DFT-PBEsol run on CaZr₄Zn₅ (#123), (101) surface plane, 9.9 Å thick film finished: work function = 3.8 eV